Computed values

Q: What does r2SCAN+rVV10 give for Ag₂Al₂Te₃S (space group C2, #5)?
A: The shear modulus is 17 GPa and the Young's modulus is 46 GPa.

Task: estimate the r²SCAN result for BaSnO₂ (space group C2/c, #15).
Answer: calculated least direct gap 2.34 eV

Task: estimate the HSE06 with spin-orbit coupling result for 2H-LiNbSe₂.
Answer: excess of the least direct gap over the band gap by HSE06 with spin-orbit coupling 0.56 eV and narrowing of HSE06's band gap by spin-orbit coupling 0.01 eV

Q: What does a search for surface states (r2SCAN) give for tetragonal perovskite PTO (remark: may differ on a face or cut of like energy)?
A: The calculated reach of empty surface states into the gap is 0.00 eV, the calculated reach of filled surface states into the gap is 0.00 eV and the calculated part of the gap that surface states fill is 0.00 eV.